First-principles data

| Formula | System | Functional | Remark | Result |
|---|---|---|---|---|
| Pbcn HfO2 (001) slab in vacuum (6 cation layers) | indexed on a 4.9 × 5.7 × 5.2 Å cell, with 2 H2O taken up on each face per 28 Å² cell | r²SCAN on r²SCAN+rVV10 geometries | the same calculation in r2SCAN+rVV10 missed its lab check | E_surf (mean of both faces, relative to the crystal and free H2O at 0 K) -0.25 J m⁻²; reaction energy per H2O taken up by the bare film (negative if exothermic) -1.784 eV |
| unsupported 8-cation-layer Hf0.5Zr0.5O2 (100) slab cleaved from the tetragonal P42/nmc phase | indexed on a 3.6 × 3.6 × 5.2 Å cell, Hf and Zr in alternate planes, with 1 H2O taken up on each face per 37 Å² cell | r²SCAN+rVV10 | this method missed its lab check; it may have no barrier to the lower form; only metastable | E_surf (mean of both faces, relative to the crystal and free H2O at 0 K) 0.90 J m⁻² |
| substrate-free ZrO2 film 3 cation layers thick, cut parallel to the (110) plane of the cubic Fm-3m crystal | bare, held to its symmetry | HSE06 on r²SCAN+rVV10 geometries | not checked against measurements; keeps its phase only while its symmetry is held | E_surf (mean of both faces) 1.75 J m⁻²; ΔE vs. bulk monoclinic (P21/c) 1498.0 meV per cation; magnitude of the vacuum-level step across the film 0.00 eV |